DFT results

compound; system; theory; remark; C–F–B bond angle [degrees]
4H-CSi; B(Si)–F(i) center, 4H polytype, charge 0, Cs symmetry, atom: the defect's F, with 1 C and 1 B as neighbours; r2SCAN meta-GGA; the structure may be metastable in r2SCAN; 147